Within DFT (LDA), monoclinic ordered Cu2NiSi0.5Ge0.5O5 (No. 8) is found to have a calculated band gap of 0.00 eV. Within DFT (r2SCAN), tetragonal BaSrAgSbO6 (No. 82) is found to have a Debye characteristic temperature from elastic data of 360.9 K. A neutral sulfur monovacancy (site 1 of 4) in monoclinic TlCr5S8 (No. 12) (28-atom simulation cell) was studied in DFT (PBEsol) (remark: not the ground state; doubtful: it relaxed to a cell whose proportions differ from the given one's by over 8%), where its total magnetization of the cell equals 30 μ_B and its maximum site-projected spin moment equals 2.768 μ_B. hexagonal MnIr3 (No. 194) was studied in r²SCAN+rVV10 (remark: not the ground state), where its magnetization M equals 0.56 Bohr magnetons per atom. A (110)-oriented surface of tetragonal RuIr2Co (No. 123) (film 7.5 angstroms in thickness) was studied in DFT (PBEsol) (remark: doubtful), where its magnetization M equals 0.36 Bohr magnetons per atom. A (100)-oriented surface of orthorhombic ordered Hg0.2Zn0.8S0.8Se0.2 (No. 44) (film 7.8 angstroms in thickness) was studied in DFT (r2SCAN), where its calculated band gap equals 1.83 eV. Within r²SCAN+SOC, a neutral Mo vacancy (site 1 of 3) in TaMo3S7Te (P3m1) (36-atom cell, from the pure elements) (remark: doubtful: it includes the strain energy of another functional's geometry) is found to have a formation energy E_f of 3.96 eV. An iron atom occupying a manganese lattice site in Ni2In-type MnCoGe (Fe doping level: 25%) was studied in BEEF-vdW, where its DOS within ~0.4 eV of E_F equals 0.828 states/eV per atom, its electron spin polarization in an energy window around E_F equals -23.98 %, its total magnetization of the cell equals 12.99 μ_B and its maximum site-projected spin moment equals 3.053 μ_B.